First-principles data

clean TiN (100) facet, reaction [C7H5O2]* + MoCl5 → Cl* + [C7H5O2]MoCl4* at a full inhibitor layer of benzoic acid (bound by PhCOOH → C7H5O2* + ½ H2; 5.6 per nm²), 1.78 nm² supercell, gas pressure 10 Pa
functional: transition-state theory on optB88-vdW//r²SCAN+rVV10
remark: not checked against measurements; each molecule is taken to wait as the bound ion; from a constrained structure, not a true saddle; its electronic state is in doubt; the adsorbed precursor is ionized, so this holds only at about one per cell; with estimated vibrations
log10 of the forward rate constant from the adsorbed state (s⁻¹) at 400 °C: -62.8

amorphous HfO2 with 6.7 OH per nm², reaction O-H* + InMe3 → O-InMe2* + CH4 (InMe3 = trimethylindium) at a full inhibitor layer of aniline (bound by aniline + OH* → C6H6N* + H2O; 4.2 per nm²), less one molecule per cell,, 1.19 nm² cell, gas at 10 Pa
functional: transition-state theory on rev-vdW-DF2//r²SCAN+rVV10
remark: not checked against measurements; one patch of a glass that a learned potential made; with estimated vibrations
log10 of the site-normalized net reaction rate in s⁻¹ at 150 °C, with competing channels neglected: -1.3
log10 of the site-normalized net reaction rate in s⁻¹ at 250 °C, with competing channels neglected: -1.6
log10 of the site-normalized net reaction rate in s⁻¹ at 350 °C, with competing channels neglected: -1.7